Simulation summary

AlCoMg30O32 (P4/mmm) was studied in r²SCAN+U, where its ΔEf equals -2.98 eV/atom.

C10H8N2O2S (P-1) was studied in r²SCAN+rVV10 shifted to the HSE06 gap, where its E_onset (direct absorption, α = 1/μm) equals 3.78 eV, its calculated E_onset − Eg equals 0.12 eV, its E_onset (direct absorption, α = 10/μm) equals 3.99 eV, its linear absorption coefficient (direct transitions, 589 nm) equals 0.00 per μm and its ideal solar cell efficiency for a 0.5 μm thick absorber with direct absorption only equals 0.3 %.

Within r2SCAN, RhBa3O5 (P4/mbm) is found to have a bulk modulus B of 77 GPa.

Within r2SCAN, In9Mg2Ca (P4/mmm) is found to have an atomic volume of 24.8 Å³ per atom.